{"compound": "KNdS2", "space_group": "R-3m", "system": "K-on-Nd antisite", "method": "r2SCAN+rVV10 with HSE06 band edges", "remark": "further charges may be stable", "full width at half maximum of the emission band at 300 K for electron capture at charge -1 [eV]": 0.42}
{"compound": "monoclinic aluminum niobate", "space_group": "C2/m", "system": "H interstitial", "method": "r2SCAN with HSE06 band edges", "emission linewidth at 300 K for hole capture by the 0 charge state [eV]": 0.68}
{"compound": "cristobalite-like germanium diselenide", "space_group": "I-42d", "system": "substitutional As on the Ge site", "method": "DD-RSH-CAM", "emission linewidth at 300 K for hole capture by the 0 charge state [eV]": 0.45}
{"compound": "beta-magnesium molybdate", "system": "O vacancy, crystallographic position 8j, x/a = 0.14, y/b = 0.36, z/c = 0.61", "method": "r2SCAN with HSE06 band edges", "emission linewidth at 300 K for hole capture by the +1 charge state [eV]": 0.71}
{"compound": "wolframite indium niobate", "system": "substitutional W on the Nb site", "method": "hybrid DFT (HSE06)", "emission linewidth at 300 K for hole capture by the 0 charge state [eV]": 0.68}
{"compound": "LaV3O9", "space_group": "P21/m", "system": "interstitial O", "method": "r2SCAN with HSE06 band edges", "remark": "further charges may be stable", "emission linewidth at 300 K for hole capture by the -2 charge state [eV]": 0.72}
{"compound": "Rb4Th2(P2Se6)3", "space_group": "P-1", "system": "Rb vacancy, Wyckoff position 2i (0.3, 0.83, 0.65)", "method": "r2SCAN+rVV10 with HSE06 band edges", "remark": "further charges may be stable", "full width at half maximum of the emission band at 300 K for electron capture at charge 0 [eV]": 0.42}
{"compound": "AlGeP", "space_group": "P3m1", "system": "Ge vacancy, site 1c at 2/3 1/3 0.65", "method": "r2SCAN with HSE06 band edges", "remark": "further charges may be stable", "emission linewidth at 300 K for hole capture by the -1 charge state [eV]": 0.25}